layered hexagonal (held flat) AlN with Mg on 12.5% of the cation sites and Zr on 12.5% of the cation sites, stress-free, one quasi-random Al36Mg6Zr6N48 cell; LDA (remark: not checked against measurements); ΔE relative to wurtzite: 78.7 meV per formula unit
cubic zinc-blende AlN with 25% of the cations substituted by Sc, 0 GPa, Al36Sc12N48 quasirandom supercell, single configuration; r²SCAN (remark: not checked against measurements); ΔE relative to wurtzite: 110.2 meV per formula unit
(Mg, Ti)-codoped GaN in the rocksalt structure (4.17% and 4.17% of cation sites, respectively), 0 GPa, Ga44Mg2Ti2N48 quasirandom supercell, single configuration; LDA (remark: the same calculation in r2SCAN+rVV10 missed its lab check); ΔE relative to wurtzite: 756.4 meV per formula unit
Er-doped rocksalt AlN with 4.17% of the cation sites substituted, 0 GPa, Al46Er2N48 quasirandom supercell, single configuration; r2SCAN+rVV10 (remark: this method missed its lab check); ΔE relative to wurtzite: 328.7 meV per formula unit
layered hexagonal AlN alloyed with In (16.7% of the cation sublattice), flat layers imposed, 0 GPa, Al40In8N48 quasirandom supercell, single configuration; r²SCAN (remark: not checked against measurements); ΔE relative to wurtzite: 321.8 meV per formula unit
layered hexagonal Ga0.75Sc0.25N alloyed with La (12.5% of the cation sublattice), flat layers imposed, 0 GPa, Ga30Sc12La6N48 quasirandom supercell, single configuration; HSE06 on r2SCAN+rVV10 geometries (remark: not checked against measurements); ΔE relative to wurtzite: 235.5 meV per formula unit
cubic zinc-blende GaN with 6.25% of the cations substituted by B, 0 GPa, Ga45B3N48 quasirandom supercell, single configuration; r²SCAN (remark: not checked against measurements); ΔE relative to wurtzite: 12.4 meV per formula unit
(Ca, Hf)-codoped AlN in the rocksalt structure (12.5% and 12.5% of cation sites, respectively), 0 GPa, Al36Ca6Hf6N48 quasirandom supercell, single configuration; r2SCAN+rVV10 (remark: this method missed its lab check); ΔE relative to wurtzite: 241.0 meV per formula unit
layered hexagonal AlN alloyed with Zn and Si (25% and 25% of the cation sublattice, respectively), flat layers imposed, 0 GPa, Al24Zn12Si12N48 quasirandom supercell, single configuration; LDA (remark: not checked against measurements); ΔE relative to wurtzite: 354.9 meV per formula unit
layered hexagonal ZnO alloyed with Be (25% of the cation sublattice), flat layers imposed, 0 GPa, Zn36Be12O48 quasirandom supercell, single configuration; LDA (remark: not checked against measurements); ΔE relative to wurtzite: 196.9 meV per formula unit
layered hexagonal (held flat) Al0.75Sc0.25N with B on 8.33% of the cation sites, stress-free, one quasi-random Al32Sc12B4N48 cell; LDA (remark: not checked against measurements); ΔE relative to wurtzite: 117.3 meV per formula unit
hexagonal AlN (layered, sheets fixed flat) with an average La cation-site occupancy of 8.33% and the dopants in successively filled adjacent layers perpendicular to c, fully relaxed Al44La4N48 supercell; r²SCAN (remark: not checked against measurements); ΔE relative to wurtzite: 315.1 meV per formula unit
(Mg, Ta)-codoped AlN in the rocksalt structure (16.7% and 8.33% of cation sites, respectively), 0 GPa, Al36Mg8Ta4N48 quasirandom supercell, single configuration; r2SCAN+rVV10 (remark: this method missed its lab check); ΔE relative to wurtzite: 183.2 meV per formula unit
Y-doped rocksalt Al0.83Sc0.17N with 4.17% of the cation sites substituted, 0 GPa, Al38Sc8Y2N48 quasirandom supercell, single configuration; GGA-PBEsol (remark: the same calculation in r2SCAN+rVV10 missed its lab check); ΔE relative to wurtzite: 153.8 meV per formula unit
hexagonal AlN (layered, sheets fixed flat) with an average Sc cation-site occupancy of 16.7% and the dopants in successively filled adjacent layers perpendicular to c, fully relaxed Al40Sc8N48 supercell; r²SCAN (remark: not checked against measurements); ΔE relative to wurtzite: 155.3 meV per formula unit
Dy-doped rocksalt GaN with 25% of the cation sites substituted, 0 GPa, Ga36Dy12N48 quasirandom supercell, single configuration; HSE06 on r2SCAN+rVV10 geometries (remark: the same calculation in r2SCAN+rVV10 missed its lab check); ΔE relative to wurtzite: 591.3 meV per formula unit
zinc blende GaN with Li on 2.08% of the cation sites and Zr on 4.17% of the cation sites, stress-free, one quasi-random Ga45Zr2LiN48 cell; r2SCAN+rVV10 (remark: not checked against measurements); ΔE relative to wurtzite: 25.0 meV per formula unit
cubic zinc-blende Ga0.75Sc0.25N with 8.33% of the cations substituted by Gd, 0 GPa, Ga32Sc12Gd4N48 quasirandom supercell, single configuration; r2SCAN+rVV10 (remark: not checked against measurements); ΔE relative to wurtzite: 67.8 meV per formula unit
layered hexagonal Zn0.67Mg0.33O alloyed with Sr (8.33% of the cation sublattice), flat layers imposed, 0 GPa, Zn28Mg16Sr4O48 quasirandom supercell, single configuration; r²SCAN (remark: not checked against measurements); ΔE relative to wurtzite: 74.8 meV per formula unit
cubic zinc-blende GaN with 41.7% of the cations substituted by Sc, 0 GPa, Ga28Sc20N48 quasirandom supercell, single configuration; GGA-PBEsol (remark: not checked against measurements); ΔE relative to wurtzite: 30.4 meV per formula unit
cubic zinc-blende ZnO with 16.7% of the cations substituted by Cd, 0 GPa, Zn40Cd8O48 quasirandom supercell, single configuration; r2SCAN+rVV10 (remark: not checked against measurements); ΔE relative to wurtzite: 18.3 meV per formula unit
B-doped AlN in the planar-constrained layered hexagonal phase (16.7% overall cation substitution, dopants only in every other (0001) plane), fully relaxed Al40B8N48 supercell; HSE06 on r2SCAN+rVV10 geometries (remark: not checked against measurements); ΔE relative to wurtzite: 310.0 meV per formula unit
ZB AlN containing 4.17% lithium and 8.33% titanium (cation basis), 0 GPa, Al42Ti4Li2N48 quasirandom supercell, single configuration; LDA (remark: not checked against measurements); ΔE relative to wurtzite: 79.1 meV per formula unit
zb-GaN with 12.5% of the cations replaced by Be and 4.17% of the N sites left vacant for charge compensation, 0 GPa, Ga42Be6N46 quasirandom supercell, single configuration; HSE06 on r2SCAN+rVV10 geometries (remark: not checked against measurements); ΔE relative to wurtzite: 43.9 meV per formula unit